- alpha-quartz SiO<sub>2</sub>, S at the O position: HSE06 r<sub>min</sub>(S–O), charge state q = +2 1.77 Å, S off-site displacement, q = +2 1.03 Å